DFT results

Formula, Space group, System, Method, Remark, Result
Ti6Fe5Al, #71, -, r²SCAN, -, electronic DOS in a window of about ±0.4 eV centered on the Fermi energy 0.709 states/eV per atom
Sr3Al, #123, -, r²SCAN, -, computed VBM–CBM gap 0.00 eV
TaV2C2, #166, -, PET-MAD-S 1.6 (machine-learned potential), -, mean atomic volume 11.0 A^3/atom
TaMo8, I4/mmm, -, optPBE-vdW, -, electronic DOS in a window of about ±0.2 eV centered on the Fermi energy 0.578 states/eV per atom
PtFePdNi, #10, -, PBEsol+SOC, -, magnetization M 1.06 μB per atom
Ti4S4Se3Te, #156, -, r²SCAN+rVV10, doubtful: it includes the strain energy of another functional's geometry, E_form -1.37 eV atom⁻¹
LiCaLuF6, #143, +1.6% axial strain along [1-100] at fixed cross-section, HSE06, -, computed direct band gap 10.13 eV
LiCuSnTe3, P21/m, -, SOGGA, -, E_form -0.30 eV atom⁻¹
C4Cl4S3, #2, at 2 GPa, HSE06+D3, -, effective mass of electrons 1.17 mₑ
C14H4S12, P-1, -, HSE06+D3, -, d_max from C to its first coordination shell 1.348 Å
Fe3Co5Pd2, #156, -, PET-OMat-S (machine-learned potential), without LO-TO splitting, top zone-centre optical mode 262 cm^-1
C52H62Si2, P-1, -, rVV10, doubtful: the cell isn't fully relaxed, frequency of the lowest Γ-point optical mode (negative values denote imaginary frequencies) 20.34 cm^-1
Pb2HfTiO6, #123, -, rSCAN, -, computed VBM–CBM gap 1.96 eV
Cd2HgZn2Te5, #119, at the lattice parameters of Mg2HgZn2Te5, PET-MAD-S 1.6+D3(BJ) (machine-learned potential), -, elastic stiffness c44 22.65 GPa; Poisson's ratio (Hill) 0.344; isotropic aggregate VP 3.318 km/s; vt (polycrystal) 1.616 km/s; elastic Debye temperature θD 171.6 K
AgCdSbS4, #5, I-4 configuration, PBEsol, -, mean atomic volume 25.6 A^3/atom
Rh8Li3ZnGe4, #139, -, r²SCAN, without LO-TO splitting, top zone-centre optical mode 436 cm^-1
MnRe2O8, P-3m1, +0.5% biaxial strain in the (0001) plane, rVV10, not the ground state, magnetization M 0.45 μB per atom
Mn5Ga2Si, I4/mmm, -, PBEsol, "doubtful: the cells may be in different spin or electronic states, so their differences needn't come from the stated change", mean atomic volume 12.0 A^3/atom
Rb4Mg2SnSi, Amm2, -, PBEsol, -, frequency of the lowest Γ-point optical mode (negative values denote imaginary frequencies) 43.98 cm^-1
Pt4Fe4Ga, #139, -, r²SCAN, -, density 14.29 g cm⁻³; average distance from each atom to its closest neighbor 2.549 Å; length of lattice vector a 7.907 Å; c lattice constant 3.990 Å; mean Fe-site bond distance (CN = 12) 2.683 Å
HfVSeTe3, #6, -, HSE06, -, magnetization M 0.25 μB per atom
Fe2Ni9Si, #123, -, r²SCAN+rVV10, -, computed VBM–CBM gap 0.00 eV
InGa6P5As2, R3m, -, r²SCAN, -, E_form -0.45 eV atom⁻¹
Sr2Au6In, #225, -, PBEsol, -, mean atomic volume 23.1 A^3/atom
Pt4Al5In, Cm, -, r²SCAN+SOC, -, computed VBM–CBM gap 0.00 eV
Y2Ir6Al3B, #187, -, MACE-MPA-0 (machine-learned potential), -, E_form -0.72 eV atom⁻¹
Ni7AlGe2, I4/mmm, -, MS0, -, computed VBM–CBM gap 0.00 eV
Ca2LiZn3Al4, #115, -, HSE06, -, computed VBM–CBM gap 0.00 eV
Ca3In2O6, #139, -, HSE06, -, E_form -2.17 eV atom⁻¹
PbSi5CGe5, #156, -, rSCAN, doubtful: it includes the strain energy of another functional's geometry, E_form 0.33 eV atom⁻¹
K3NaNb4O12, #229, -, r²SCAN, doubtful, orientationally averaged effective hole mass (harmonic average) 1.499 mₑ
Hf6InBi, Pm-3, on the lattice of Ti6InBi, PET-MAD-S 1.6 (machine-learned potential), -, bulk modulus B0 202 GPa